First-principles data

Formula  Space group  Theory  Highest polar longitudinal frequency [cm-1]
CoAl2Cr3S8  R3m, No. 160  r2SCAN and HSE06  456
Cu3NbTe3S  R3m  r2SCAN and r2SCAN+rVV10  413
Zn2AlCr3S8  R-3m  r2SCAN and HSE06  420
FeVF6  R-3, No. 148  r2SCAN+U and HSE06  675